HSE06 run on C_i near the SiO2/4H-SiC(11-20) interface, 1.3 Å into the amorphous SiO2 from interface 2, bonded to 1 C + 1 H + 1 O + 1 Si at charge +2, bonded to 1 O + 2 Si at charge -2 (remark: one site in one model) finished: net spin moment (charge state -1) = 1 μB, length of the C atom's shortest bond, to O (charge state -1) = 1.336 Å, intrinsic atomic orbital (IAO) charge of the C atom (charge state -1) = -0.45 e, largest Hirshfeld spin of one atom, on C (charge state -1) = 0.44 μB
HSE06 run on Si-site vacancy close to the interface of a HfO2/SiO2 bilayer on Si(110), 0.6 Å into the Si from interface 4, the lower (110) face of Si against SiO2, at a site bonded to 1 O + 3 Si (remark: one site in one model) finished: net spin moment (charge state +2) = 0.00 μB, shortest distance across the vacancy, O-Si (charge state +2) = 1.67 Å